Simulation summary

## isolated N⁰–Mg⁰ atom pair, lowest electronic state found, relative to the separated-atom limit
scalar-relativistic ωB97M-V results
remark: not checked against measurements
pair potential V(r) at r = 1.3 Å: 6.894 eV
pair potential V(r) at r = 1.4 Å: 4.082 eV
pair potential V(r) at r = 1.5 Å: 2.101 eV
pair potential V(r) at r = 1.6 Å: 0.911 eV
pair potential V(r) at r = 1.8 Å: -0.195 eV
pair potential V(r) at r = 2 Å: -0.616 eV